The (001) face of CoGe<sub>2</sub>Ti [Pbam] was studied in DFT-r2SCAN, where its O adsorption energy (r2SCAN) equals -2.01 eV, its N adsorption energy (r2SCAN) equals -1.51 eV and its difference in adsorption energies (N minus O) at the r²SCAN level equals 0.50 eV. The (0001) face of CoPt [P6<sub>3</sub>/mmc] (slab: large) was studied in DFT-r2SCAN, where its O adsorption energy (r2SCAN) equals 1.39 eV.